DFT results

Sr3Y2Pt4 (C2/m) was studied in r2SCAN, where its density of states within about 0.4 eV of the Fermi level equals 0.542 states/eV per atom.